Calculated properties

Formula & System & Theory & Remark & Result \\
\hline
interstitial O at the asymmetric 52.2° grain boundary (3 -4 0)/(2 -11 10) (Σ75) in bcc W & site ranked 3 of 117 from the most stable by a learned potential, 0.66 solute atoms per nm² & LAK + Landauer transport & the same calculation in r2SCAN missed its lab check on pure metals' clean boundaries & RA_doped − RA_clean -0.052 fΩ m²; areal resistance 1.95 fΩ m²; ⟨R⟩ for electrons impinging from the (3 $\bar{4}$ 0) grain 58.2 %; ⟨R⟩ for electrons impinging from the (2 $\bar{1}$1 10) grain 57.9 %; Landauer G/A 0.2972 ×10¹⁵ S/m² \\
interstitial F at the Σ3 (111)[1$\bar{1}$0] symmetric tilt grain boundary in CsCl-type NiAl & GB solute coverage = 3.52 atoms nm⁻² & PBEsol + Landauer transport & the same calculation in r2SCAN missed its lab check on pure metals' clean boundaries; the solute changed the boundary's structure; may not be converged & RA_doped − RA_clean 0.502 fΩ m²; areal resistance 1.18 fΩ m²; mean probability of electron backscattering at the interface 56.1 %; Landauer G/A 0.4752 ×10¹⁵ S/m² \\
Al-decorated Σ9 [1$\bar{1}$0] (221) symmetrical tilt GB in CsCl-type RuAl (Al on Ru sites) & GB solute coverage = 1.25 atoms nm⁻² & r2SCAN + Landauer transport & this method missed its lab check on pure metals' clean boundaries; may not be converged & RA_doped − RA_clean 0.262 fΩ m²; areal resistance 1.11 fΩ m²; mean probability of electron backscattering at the interface 60.5 %; Landauer G/A 0.5441 ×10¹⁵ S/m² \\
interstitial F at the Σ11 (113)[1-10] symmetric tilt grain boundary in fluorite CoSi2 & GB solute coverage = 2.13 atoms nm⁻² & LAK + Landauer transport & the same calculation in r2SCAN missed its lab check on pure metals' clean boundaries; may not be converged & RA_doped − RA_clean -0.32 fΩ m²; areal resistance 1.74 fΩ m²; mean probability of electron backscattering at the interface 58.0 %; Landauer G/A 0.3339 ×10¹⁵ S/m² \\
C in fcc Cu (at the Σ7 (321)[$\bar{1}$11] STGB) & interstitially segregated, 1.05 solute atoms per square nanometre & r2SCAN + Landauer transport & this method missed its lab check on pure metals' clean boundaries; may not be converged & RA_doped − RA_clean 0.116 fΩ m²; areal resistance 0.272 fΩ m²; mean probability of electron backscattering at the interface 23.8 %; Landauer G/A 0.8729 ×10¹⁵ S/m² \\
interstitial O at the (8 $\bar{9}$ 1 12)/(3 2 $\bar{5}$ $\bar{1}$8) asymmetric grain boundary (64°) of hcp Ru & MLIP stability rank 82/159 (rank 1 most stable), solute coverage 0.8 atoms/nm² & r2SCAN + Landauer transport & this method missed its lab check on pure metals' clean boundaries & RA_doped − RA_clean 0.025 fΩ m²; areal resistance 0.716 fΩ m²; ⟨R⟩ for electrons impinging from the (8 $\bar{9}$ 1 12) grain 54.4 %; ⟨R⟩ for electrons impinging from the (3 2 $\bar{5}$ $\bar{1}$8) grain 56.2 %; Landauer G/A 0.7719 ×10¹⁵ S/m² \\
C_i at the (113) twin boundary in TiSi$_{2}$ (C54) & 2.79 solute atoms nm⁻², cell setting with a shortest and c longest & r2SCAN + Landauer transport & this method missed its lab check on pure metals' clean boundaries; may not be converged & RA_doped − RA_clean 0.28 fΩ m²; areal resistance 1.95 fΩ m²; mean probability of electron backscattering at the interface 54.0 %; Landauer G/A 0.2765 ×10¹⁵ S/m² \\
Ta at the Σ5 (310)[001] symmetric tilt grain boundary of Rh (fcc) & substitutional solute on the Rh site, 4.38 atoms nm⁻² & PBEsol + Landauer transport & the same calculation in r2SCAN missed its lab check on pure metals' clean boundaries; may not be converged & RA_doped − RA_clean 0.15 fΩ m²; areal resistance 0.693 fΩ m²; mean probability of electron backscattering at the interface 61.9 %; Landauer G/A 0.8940 ×10¹⁵ S/m² \\
interstitial N at the (011) twin boundary in MnP-type NiSi & 1.51 solute atoms per nm² & PBEsol + Landauer transport & the same calculation in r2SCAN missed its lab check on pure metals' clean boundaries; may not be converged & RA_doped − RA_clean 0.020 fΩ m²; areal resistance 1.81 fΩ m²; mean probability of electron backscattering at the interface 50.7 %; Landauer G/A 0.2810 ×10¹⁵ S/m² \\
Cl segregated to the Σ11 (113)[1$\bar{1}$0] symmetric tilt GB in face-centred cubic Ir & substitutional solute on the Ir site, 2.72 atoms nm⁻² & PBEsol + Landauer transport & the same calculation in r2SCAN missed its lab check on pure metals' clean boundaries; may not be converged & RA_doped − RA_clean 0.158 fΩ m²; areal resistance 0.437 fΩ m²; mean probability of electron backscattering at the interface 47.2 %; Landauer G/A 1.082 ×10¹⁵ S/m² \\
substitutional S on the Mo site at the (112)[1$\bar{1}$0] symmetric tilt grain boundary of C11b MoSi$_{2}$ & GB solute coverage = 1.22 atoms nm⁻² & PBEsol + Landauer transport & the same calculation in r2SCAN missed its lab check on pure metals' clean boundaries; may not be converged; sensitive to the cell, as the crystal has few channels & RA_doped − RA_clean 4.5 fΩ m²; areal resistance 18.2 fΩ m²; mean probability of electron backscattering at the interface 72.4 %; Landauer G/A 0.03980 ×10¹⁵ S/m² \\
interstitial C at the (211) twin boundary in θ-CuAl2 & GB solute coverage = 2.71 atoms nm⁻² & r2SCAN + Landauer transport & this method missed its lab check on pure metals' clean boundaries; may include another fault beside the boundary; the solute changed the boundary's structure; may not be converged & RA_doped − RA_clean 0.203 fΩ m²; areal resistance 1.12 fΩ m²; mean probability of electron backscattering at the interface 51.5 %; Landauer G/A 0.4611 ×10¹⁵ S/m² \\